| formula | case | functional | remark | ε_∞ (mean) |
|---|---|---|---|---|
| tetragonal (P42/nmc) ZrO2 with Al on 3.12% of the cation sites, Sc on 3.12% of the cation sites and compensating vacancies on 1.56% of the O sites | stress-free, one quasi-random Zr30AlScO63 cell | r2SCAN meta-GGA | not checked against measurements | 5.00 |
| polar orthorhombic (Pca21) ZrO2 with Y on 6.25% of the cation sites, Ge on 3.12% of the cation sites and compensating vacancies on 1.56% of the O sites | stress-free, one quasi-random Zr29Y2GeO63 cell | HSE06 hybrid DFT | not checked against measurements | 4.57 |
| HfO2, tetragonal, S.G. P42/nmc, 9.38% of cation sites occupied by Ce | stress-free, Hf29Ce3O64 SQS supercell, one configuration | GGA-PBEsol | not checked against measurements | 5.48 |
| tetragonal (P42/nmc) Hf0.5Zr0.5O2 with Sr on 6.25% of the cation sites and compensating vacancies on 3.12% of the O sites | stress-free, one quasi-random Hf15Zr15Sr2O62 cell | DFT-LDA | not checked against measurements; the tetragonal cell is distorted, and is tetragonal only on average | 5.22 |